formula & space group & theory & remark & magnetic moment per atom [Bohr magnetons per atom] \\
\hline
gadolinium tungstate & Pbcn & DFT-r2SCAN & the magnetic order is undecided & 0.0 \\
ScMn$_3$Co$_4$Sb$_4$ (scandium manganese cobalt antimonide) & P-43m & DFT-r2SCAN & - & 0.7 \\
Bi$_{14}$O$_{20}$(SO$_4$) & Cm & DFT-HSE06 & - & 0.0 \\
yttrium orthoferrite & R3c & r²SCAN+U & - & 0.0 \\
Al$_8$Ti$_3$N$_{12}$ (aluminum titanium nitride) & P31m & DFT-r2SCAN & - & 0.0 \\
Ba3Ca4Ru & C2/m & DFT-r2SCAN & - & 0.0 \\
CsNaGa$_2$Sb$_8$ (cesium sodium gallium antimonide) & Pmn2$_1$ & r²SCAN+rVV10 & - & 0.0 \\
NiSi$_3$P$_4$ & Pmn2$_1$ & DFT-r2SCAN & - & 0.0 \\
Ta2Ru4ZnSn & P4/mmm & DFT-HSE06 & - & 0.0 \\
Sc$_3$HfAs$_4$ (scandium hafnium arsenide) & Pm-3m & DFT-r2SCAN & - & 0.0 \\
Pt$_6$SbAsTe$_2$ & P-6m2 & r²SCAN+D4 & - & 0.0 \\
chalcopyrite lithium aluminum telluride & - & HSE06+D3 & - & 0.0 \\
PdSiSe & Pca2$_1$ & DFT-r2SCAN & - & 0.0 \\
LiGa$_6$Si (lithium gallium silicide) & R-3m & DFT-r2SCAN & - & 0.0 \\
MgScS$_2$ (magnesium scandium sulfide) & Fd-3m & r²SCAN+rVV10 & - & 0.0 \\
BaHg3Ti4O12 & Im-3 & DFT-r2SCAN & - & 0.0 \\
YRhSn & P-62m & DFT-r2SCAN & - & 0.0 \\
w-boron nitride & - & HSEsol & - & 0.0 \\
SrGe$_7$N$_{10}$ & Pc & DFT-HSE06 & - & 0.0 \\
ScZr$_2$B$_2$N$_2$ & R-3m & DFT-r2SCAN & - & 0.0 \\
Bi$_2$GaO$_6$ (bismuth gallium oxide) & P4$_2$/mnm & DFT-r2SCAN & - & 0.0 \\
HfZrO$_2$S$_2$ & P4mm & DFT-HSE06 & - & 0.0 \\
Cs$_2$PdC$_2$ (cesium palladium carbide) & P-3m1 & DFT-r2SCAN & - & 0.0 \\
zirconium nitride & P6$_3$/mmc & DFT-PBEsol & - & 0.0 \\
barium tritelluride & P-42$_1$m & DFT-r2SCAN & - & 0.0 \\
TbCuO$_3$ (terbium copper oxide) & Pnma & r²SCAN+U & 4f moments left out & 0.0 \\
Sc$_4$Se$_3$S$_2$ & C2/m & r²SCAN+rVV10 & - & 0.0 \\
c-Zr3N4 & I-43d & DFT-HSE06 & - & 0.0 \\
K2Cu3S2Br & R-3m & r²SCAN+rVV10 & - & 0.0 \\
K$_2$Ge$_2$Se$_3$ & C2/m & r²SCAN+rVV10 & - & 0.0 \\
CaNi4O8 & P21/m & r²SCAN+U & - & 0.0 \\
YNi$_4$B (yttrium nickel boride) & P6/mmm & DFT-PBEsol & - & 0.0 \\